DFT results

formula & space group & case & functional & result \\
\hline
Al2MgO6Si & P-3m1 & neutral Mg_Al, 40-atom cell & HSE06 & calculated widest gap near the Fermi level 3.490 eV; calculated gap between filled and empty levels 0.000 eV \\
CaCo2As2 & I4/mmm & (101) surface, 3.7 Å film & r2SCAN & density of states within about 0.2 eV of the Fermi level 0.632 states/eV per atom; spin polarisation near the Fermi level -14.06 %; largest spin moment on one atom 1.333 μB \\
AlHf2ORbS5 & Amm2 & - & SevenNet-l3i5+D3(BJ) (machine-learned potential) & formation energy -1.64 eV per atom \\
InGaAlP3 & Imm2 & (010) surface, 7.9 Å film & r2SCAN & surface energy 0.86 J/m² \\